When triclinic AlBiCu2OSe3 (P1) is calculated with DFT-r2SCAN, the directionally averaged hole effective mass (harmonic mean) is 1.964 m_e. When orthorhombic red lead (Pbam) (+4.5% uniaxial strain along [010]) is calculated with DFT (LDA), the energy relative to the unstrained structure is 9.148 meV per atom and the uniaxial stress (tension positive) is 3.911 GPa. When rhombohedral Ga3InP3Sb (R3m) (on the lattice of InAl3P3Sb) is calculated with DFT-r2SCAN, the mean nearest-neighbor separation is 2.430 Å and the Ga-site bond length averaged over the 4 nearest neighbours is 2.483 Å. When orthorhombic TiTa3C4 (Pmmm) is calculated with DFT (LDA), the density of states within about 0.2 eV of the Fermi energy is 0.331 states/eV per atom.